Simulation summary

Formula	Space group	System	Method	Remark	Result
low-density amorphous structure of InGaZnO₄ at 5.24 grams per cubic centimetre	-	O atom (bonded to 2 In and 1 Ga at 1.84 to 2.22 Å), defect-free, melt-quenched sample 4	r2SCAN with semicore states	such values missed their lab check; a learned potential made the glass	quadrupole coupling C_Q of ¹⁷O 5.93 MHz
GaAs (F-43m) with Bi on 6.25% of the As sites (1.4×10²¹ cm⁻³)	-	periodic array of neutral dopants, at the undoped r2SCAN lattice, no spin-orbit coupling	LAK on r2SCAN geometries	not checked against measurements	band velocity relative to the undoped band's (corrected for the array's band folding, conduction band, at the level that one electron per dopant would reach) 1.02; spectral weight kept by the unfolded band (conduction band, at the level that one electron per dopant would reach) 96 %; share of the band on Bi (conduction band, at the level that one electron per dopant would reach) 2.2 %; share of the band on the replaced atom before doping (conduction band, at the level that one electron per dopant would reach) 2.4 %
baddeleyite-type HfO₂	-	missing oxygen atom adjacent to oxygen-site nitrogen, most stable configuration of each charge state	DD-r2SCAN	not checked against measurements	lowest principal value of the elastic dipole (positive if it expands the crystal) (charge -1, Fermi level at the valence band top) -1.5 eV; middle principal value of the elastic dipole (positive if it expands the crystal) (charge -1, Fermi level at the valence band top) 0.2 eV; highest principal value of the elastic dipole (positive if it expands the crystal) (charge -1, Fermi level at the valence band top) 5.4 eV
an adlayer of atomic Ru on Ru(0001)	-	1.02 nm² cell	rev-vdW-DF2	not checked against measurements; lies above a mixture of thinner and denser layers in rev-vdW-DF2	mean formation energy per adsorbate (3.9 per nm², against Ru(s)) 0.98 eV; mean formation energy per adsorbate (5.9 per nm², against Ru(s)) 0.79 eV; mean formation energy per adsorbate (7.9 per nm², against Ru(s)) 0.55 eV; mean formation energy per adsorbate (9.8 per nm², against Ru(s)) 0.48 eV; mean formation energy per adsorbate (11.8 per nm², against Ru(s)) 0.32 eV; mean formation energy per adsorbate (13.8 per nm², against Ru(s)) 0.20 eV
an extra Cu atom in amorphous Ru72B28	-	relaxed from the largest voids, mean over sites	RPBE on r2SCAN geometries	not checked against measurements; a learned potential made the glass	solution energy (against bulk Cu) 1.04 eV; solution energy at the easiest hop's saddle (against bulk Cu) 2.65 eV
gaseous CH2CH2CH2CH2CH2CH2SH	-	-	ωB97M-V//ωB97X-D3(BJ)	not checked against measurements	adiabatic ionization energy (the cation is rearranged) 5.33 eV
gaseous BMe2I⁺	-	doublet, cation of: iododimethylborane	ωB97X-D3(BJ)	-	B-C distance (center to ligand) 1.537 Å; B-I distance 2.256 Å; C-B-C angle 135 degrees; C-B-I angle 113 degrees
CoCp2 adsorbed on bare RuAl(110)	-	coverage 1.00 per nm², intact	rev-vdW-DF2	partly dissociated, with a bond stretched by over 18%; at best metastable, as a reacted form is lower in r2SCAN+rVV10	shortest bond from adsorbate C to surface Ru 2.13 Å
amorphous TiO2 with 4.1 OH per nm²	-	reaction O-H* + MoF6 → O-MoF5* + HF (with that O pulled off the surface in the product's settled form), 1.46 nm² cell, gas at 10 Pa	transition-state theory on optB88-vdW//r2SCAN+rVV10	r2SCAN+rVV10 missed its lab check on sticking probabilities; a higher saddle may lie on the way; an unconfirmed saddle; one patch of a glass that a learned potential made; with estimated vibrations	log10 of the net rate per site in s⁻¹, ignoring competing reactions (150 °C) 1.5; log10 of the net rate per site in s⁻¹, ignoring competing reactions (250 °C) 1.2; log10 of the net rate per site in s⁻¹, ignoring competing reactions (350 °C) 1.1; log10 of the net rate per site in s⁻¹, ignoring competing reactions (450 °C) 0.9
amorphous mixed oxide of indium, gallium and zinc in the atomic proportions 1:3:6	-	O atom (bonded to 1 Ga and 2 Zn at 1.84 to 1.89 Å), defect-free, melt-quenched sample 3	r2SCAN with semicore states	such values missed their lab check; a learned potential made the glass	quadrupole coupling C_Q of ¹⁷O 5.63 MHz
AlMe3 adsorbed on hydroxylated α-Al2O3(0001), with 15.3 bridging OH per nm²	-	intact molecule, surface coverage 0.73 nm^-2	ωB97M-V//r2SCAN+rVV10	not checked against measurements; counts from the monomer, though the vapour can be largely dimers	adsorption energy (negative if bound) -1.71 eV
PtTl2	I4/mcm	r2SCAN structure	r2SCAN+SOC + Boltzmann transport with a constant mean free path	not checked against measurements	transverse orbital magnetoresistance Δρ/ρ (averaged over three axes, with field times mean free path at 100 T nm) 2.0 %; transverse orbital magnetoresistance Δρ/ρ (averaged over three axes, with field times mean free path at 1000 T nm) 65 %; longitudinal orbital magnetoresistance Δρ/ρ (averaged over three axes, with field times mean free path at 100 T nm) 0.92 %; longitudinal orbital magnetoresistance Δρ/ρ (averaged over three axes, with field times mean free path at 1000 T nm) 18 %